Simulation summary

WMo2O6 (space group P42/mnm); hybrid DFT (HSE06); calculated min. direct gap: 0.51 eV